DFT results

antipolar orthorhombic (Pbca) HfO2 with In on 3.12% of the cation sites and Nb on 3.12% of the cation sites (stress-free, one quasi-random Hf30InNbO64 cell) was studied in DFT-r2SCAN (remark: not checked against measurements), where its energy relative to the polar Pca21 phase equals -15.6 meV per formula unit.
Within r2SCAN+rVV10, Co-substituted Pbca Hf₀.₅Zr₀.₅O₂ (antipolar orthorhombic), Co/(all cations) = 9.38%, compensating O vacancy site fraction = 4.69% (unstressed, disorder represented by a single Zr₁₅Hf₁₄Co₃O₆₁ quasirandom cell) (remark: not checked against measurements) is found to have an energy relative to the polar Pca21 phase of -11.0 meV per formula unit.